Calculated properties

optB86b-vdW on r²SCAN geometries predicts that Sb impurity in TiC (space group #225) (chemical-potential range limited by precipitation of the pure elements or by vacancies forming spontaneously, without other compounds as competing phases) (remark: the same calculation in r2SCAN missed its lab check) has an activation energy for C-vacancy-mediated diffusion at equilibrium under Ti-rich conditions, referenced to the most stable site of 2.80 eV and an equilibrium activation energy Q for diffusion via C vacancies in the C-rich limit, measured from its lowest-energy site of 4.91 eV.
DFT (r2SCAN) gives Ir impurity in WC (space group #187) (chemical-potential range limited by precipitation of the pure elements or by vacancies forming spontaneously, without other compounds as competing phases) (remark: this method missed its lab check; this route is in doubt) an activation energy for C-vacancy-mediated diffusion at equilibrium under W-rich conditions, referenced to the most stable site of 10.69 eV and an equilibrium activation energy Q for diffusion via C vacancies in the C-rich limit, measured from its lowest-energy site of 12.07 eV.